Simulation summary

crystal	system	functional	remark	⁶³Cu isotropic hyperfine constant [MHz]	⁶³Cu anisotropic hyperfine constant b (A∥ = a + 2b) [MHz]
A-type lanthanum sesquioxide	Cu_La defect, charge +1, spin 1/2, about C1 symmetry, nucleus: Cu with 4 O at 1.84 to 1.88 Å and 2 La at 3.21 Å, part of the defect, 3.65 Å from the atom with the most spin	HSE06	transition-metal guests' couplings missed their lab check; a lower, rearranged state exists	-1.06	0.97